compound, system, theory, remark, result
amorphous In-Zn oxide (In:Zn = 1:2), "O atom (bonded to 1 In and 3 Zn; 3.57 Å from the defect) at an O vacancy (charge +2; the missing O was bonded to 2 In and 2 Zn; nearest metals Zn at 1.9 Å, In at 1.9 Å, Zn at 2.0 Å, In at 2.5 Å and Zn at 3.0 Å)", r2SCAN, such values missed their lab check; a learned potential made the glass, C_Q(¹⁷O) -1.96 MHz; electric field gradient asymmetry parameter 0.56
amorphous gallium-zinc oxide (2:1 Ga:Zn), "O atom (bonded to 3 Ga; 2.96 Å from the defect) at an O vacancy holding two H (charge +2; as one H on metal and a hydroxyl; the missing O was bonded to 2 Ga and 1 Zn; nearest metals Ga at 1.8 Å, Ga at 1.9 Å, Zn at 3.2 Å, Ga at 3.4 Å and Ga at 3.5 Å)", LAK on r2SCAN geometries, such values missed their lab check; a learned potential made the glass, C_Q(¹⁷O) 4.26 MHz
amorphous indium-gallium oxide (1:2 In:Ga), "O atom (bonded to 1 In and 2 Ga at 1.84 to 2.16 Å) (the lower in coupling of 2 such), defect-free, melt-quenched sample 5", HSE06 on r2SCAN geometries, such values missed their lab check; a learned potential made the glass, C_Q(¹⁷O) 4.03 MHz
non-crystalline In–Ga–Zn oxide with [In]:[Ga]:[Zn] = 2:3:1, "O atom (bonded to 2 In and 2 Ga at 1.86 to 2.47 Å), defect-free, melt-quenched sample 8", HSE06 on r2SCAN geometries, such values missed their lab check; a learned potential made the glass, C_Q(¹⁷O) -3.19 MHz
amorphous indium-zinc oxide (2:1 In:Zn), "O atom (bonded to 3 In; 2.93 Å from the defect) at an O vacancy (charge 0; the missing O was bonded to 3 In; nearest metals In at 1.6 Å, In at 2.0 Å, In at 2.4 Å, Zn at 3.1 Å and In at 3.5 Å)", LAK on r2SCAN geometries, such values missed their lab check; a learned potential made the glass, C_Q(¹⁷O) -2.66 MHz
amorphous form of Ga2O3, "O atom (bonded to 3 Ga; 3.17 Å from the defect) at an O vacancy holding one H (charge -1; as H on metal; the missing O was bonded to 3 Ga; nearest metals Ga at 1.6 Å, Ga at 1.9 Å, Ga at 2.1 Å, Ga at 3.2 Å and Ga at 3.4 Å)", r2SCAN, such values missed their lab check; a learned potential made the glass; metals trap two of the electrons, C_Q(¹⁷O) 2.09 MHz; electric field gradient asymmetry parameter 0.47
amorphous indium-zinc oxide (1:3 In:Zn), "O atom (bonded to 1 In and 3 Zn; 3.25 Å from the defect) (the higher in coupling of 2 such) at an O vacancy holding one H (charge +1; as H on metal; the missing O was bonded to 1 In and 3 Zn; nearest metals Zn at 2.0 Å, Zn at 2.1 Å, In at 2.4 Å, Zn at 2.8 Å and Zn at 3.4 Å)", LAK on r2SCAN geometries, such values missed their lab check; a learned potential made the glass, C_Q(¹⁷O) 3.19 MHz
amorphous indium-gallium oxide (1:5 In:Ga), "O atom (bonded to 3 Ga; 2.56 Å from the defect) at interstitial H (charge -1; as H on metal; nearest metals Ga at 1.5 Å, Ga at 3.0 Å, Ga at 3.0 Å, Ga at 3.2 Å and Ga at 3.3 Å)", r2SCAN, such values missed their lab check; a learned potential made the glass; usually not the lowest form at this charge, C_Q(¹⁷O) 5.45 MHz; electric field gradient asymmetry parameter 0.56
amorphous indium-zinc oxide (5:1 In:Zn), "O atom (neighbours In at 2.17 Å (which has 6 O), In at 2.17 Å (6 O), In at 2.24 Å (6 O), In at 2.30 Å (5 O); 2.86 Å from the defect) at an O vacancy with one H 2.1 Å away (charge -1; as H on metal; the missing O was bonded to 3 In; the metals nearest to the vacant site are In at 1.7 Å, In at 1.8 Å, In at 2.2 Å, In at 3.6 Å and In at 3.9 Å)", HSE06 on r2SCAN geometries, "such values missed their lab check; a learned potential made the glass; the structure isn't a minimum in HSE06; metals trap two of the electrons, and in HSE06 such forms are almost never as stable as charge +1", C_Q(¹⁷O) -3.07 MHz; electric field gradient asymmetry parameter 0.58
non-crystalline In–Ga–Zn oxide with [In]:[Ga]:[Zn] = 3:1:1, "O atom (neighbours Zn at 1.91 Å (which has 4 O), In at 2.08 Å (5 O), In at 2.15 Å (5 O); 2.53 Å from the defect) at interstitial H (charge -1; as H on metal; nearest metals In at 1.9 Å, In at 2.2 Å, Ga at 2.8 Å, Zn at 2.9 Å and In at 2.9 Å)", r2SCAN, such values missed their lab check; a learned potential made the glass; usually not the lowest form at this charge, C_Q(¹⁷O) 4.58 MHz; electric field gradient asymmetry parameter 0.42
non-crystalline In–Ga–Zn oxide with [In]:[Ga]:[Zn] = 10:1:1, "O atom (bonded to 3 In and 1 Ga; 2.65 Å from the defect) at interstitial H (charge -1; as H on metal; nearest metals Zn at 1.9 Å, Ga at 2.0 Å, In at 2.1 Å, In at 3.1 Å and In at 3.1 Å)", r2SCAN, such values missed their lab check; a learned potential made the glass; usually not the lowest form at this charge, C_Q(¹⁷O) 2.10 MHz; electric field gradient asymmetry parameter 0.88
amorphous Ga-Zn oxide (Ga:Zn = 5:1), "O atom (bonded to 3 Ga at 1.87 to 1.91 Å), defect-free, quenched sample 3", HSE06 on r2SCAN geometries, "such values missed their lab check; a learned potential made the glass; the sign means little, as η is near 1", C_Q(¹⁷O) 3.89 MHz
non-crystalline In–Ga–Zn oxide with [In]:[Ga]:[Zn] = 1:3:2, "O atom (bonded to 2 Ga and 1 Zn at 1.83 to 1.93 Å), defect-free, melt-quenched sample 8", r2SCAN, "such values missed their lab check; a learned potential made the glass; the sign means little, as η is near 1", C_Q(¹⁷O) 4.73 MHz; electric field gradient asymmetry parameter 0.99
non-crystalline In–Ga–Zn oxide with [In]:[Ga]:[Zn] = 1:1:2, "O atom (bonded to 1 In and 2 Ga; to 1 In, 1 Ga and 1 Zn without the defect; 3.06 Å from the defect) at interstitial H (charge -1; as a hydroxyl; nearest metals Zn at 2.4 Å, Zn at 2.4 Å, Zn at 2.5 Å, Zn at 2.8 Å and In at 2.9 Å)", r2SCAN, "such values missed their lab check; a learned potential made the glass; it may ionize in a larger cell; metals trap two of the electrons, and in HSE06 such forms are almost never as stable as charge +1; includes a lasting rearrangement of the glass", C_Q(¹⁷O) 4.76 MHz; electric field gradient asymmetry parameter 0.76
non-crystalline In–Ga–Zn oxide with [In]:[Ga]:[Zn] = 1:2:1, "O atom (bonded to 1 In and 2 Ga; 2.12 Å from the defect) at interstitial H (charge +1; as a hydroxyl; nearest metals Ga at 2.4 Å, Zn at 2.6 Å, Ga at 2.7 Å, Ga at 3.3 Å and In at 3.4 Å)", HSE06 on r2SCAN geometries, "such values missed their lab check; a learned potential made the glass; the sign means little, as η is near 1", C_Q(¹⁷O) -4.10 MHz
non-crystalline In–Ga–Zn oxide with [In]:[Ga]:[Zn] = 1:4:1, "O atom (bonded to 2 Ga and 1 Zn at 1.83 to 1.90 Å), defect-free, melt-quenched sample 6", HSE06 on r2SCAN geometries, such values missed their lab check; a learned potential made the glass, C_Q(¹⁷O) 5.21 MHz